Simulation summary

| Crystal | Space group | Case | Functional | Remark | EA [eV] |
|---|---|---|---|---|---|
| Pt2SSe3 | Pm | isolated sheet, 1-layer | LDA | doubtful | 4.47 |
| In2Ga2AlAs5(11-20) | R3m | 6.3 Å thick layer | r²SCAN | - | 4.62 |
| WSSe | R3m | isolated sheet, 3-layer stack | PBE+D3(BJ) | doubtful | 5.12 |
| Hf2Se3S | - | isolated sheet | GGA-PBE | - | 5.03 |
| NaSbTe2 | R-3m | (11-20) surface, 10.9 Å film | PBE0@PBE | - | 3.52 |
| NaSb | P21/c | (001) surface, 11.0 Å film | GGA-PBEsol | - | 2.69 |
| diamond-cubic Ge(110) | - | slab thickness 10.1 Å, H-passivated | GGA-PBE | - | 3.87 |
| LiCuClBr(11-20) | P3m1 | 7.8 Å thick layer | r²SCAN | - | 2.62 |